Simulation summary

r2SCAN+rVV10 gives monoclinic Sr2HfZrO6 [P2_1/c] a calculated band gap of 4.35 eV.
DFT (PBE) predicts that neutral interstitial O in orthorhombic TaNbCN [Pmm2] (32-atom cell, from the pure elements) has a formation energy of -0.05 eV.
DFT-LDA gives a sheet of 1T-TiSe2 (3 layers) a work function of 5.50 eV.
r2SCAN meta-GGA gives a tetragonal Na4SSe(101) slab [P4/mmm] (3.8 Å film) a mean distance to the nearest neighbour of 2.814 Å, a distance between the film's outermost nuclei of 1.801 Å and a shortest distance between two atoms of 2.788 Å.
DFT (PBEsol) gives a neutral Mg vacancy in beta-Mg2P2O7 [C2/m] (33-atom cell) a net spin moment of the cell of 2 μB and a largest spin moment on one atom of 0.176 μB.
r2SCAN meta-GGA gives wolframite-type ScTaO4 [P2/c] a density of 6.841 g/cm³, a mean distance to the nearest neighbour of 1.957 Å, a lattice constant a of 4.816 Å, a lattice constant b of 5.703 Å, a lattice constant c of 5.125 Å and a β of the conventional cell of 91.43 °.
DFT (PBE) predicts that a neutral C self-interstitial in orthorhombic Nb2CN [Pmmn] (32-atom cell, from the pure elements) (remark: doubtful: it includes the strain energy of another functional's geometry) has a formation energy of 4.83 eV.
PBE+D3(BJ) predicts that an orthorhombic SrCa2F6(110) slab [Immm] (6.5 Å film) (remark: doubtful: it includes the strain energy of another functional's geometry) has a surface energy of 0.52 J/m2.
PBE+D3(BJ) predicts that a rhombohedral CdZnO2(11-20) slab [R3m] (3.4 Å film) has an electron affinity of 4.04 eV.
HSE06@PBE predicts that a sheet of epsilon-InSe [P-6m2] (3 layers) has an ionization energy of 5.80 eV.
HSE06 hybrid DFT predicts that AlBN2 [P-4m2] has a calculated widest gap near the Fermi level of 4.409 eV and a calculated gap between filled and empty levels of 4.409 eV.
DFT (PBE) predicts that a (110) film of PtGa (about 10 Å thick, with Al for the outermost Ga) has a work function of 4.61 eV.
r2SCAN meta-GGA predicts that a monoclinic AlGaAs2(010) slab [Cm] (9.9 Å film) (remark: doubtful: it includes the strain energy of another functional's geometry) has a surface energy of 0.71 J/m2.
PET-MAD-S 1.6 (machine-learned potential) gives zinc-blende SnGe a shear modulus (Hill average) of 19.70 GPa, a Young's modulus (Hill average) of 52.17 GPa, an elastic constant C11 of 66.90 GPa, an elastic constant C12 of 40.63 GPa and an elastic constant C44 of 25.86 GPa.
r2SCAN meta-GGA predicts that Pb substituting for As in ThCr2Si2-type BaRh2As2 [I4/mmm] (1 in 10) has a density of states within about 0.4 eV of the Fermi level of 0.636 states/eV per atom.
DFT (PBE) gives an orthorhombic YbBiSb(010) slab [Amm2] (9.1 Å film) a calculated band gap of 0.00 eV.